formula & space group & functional & theoretical band gap [eV] \\
\hline
MnAl6Si2 & P-62m & OFR2 & 0.00 \\
MgNb2C & R3m & rev-vdW-DF2 & 0.00 \\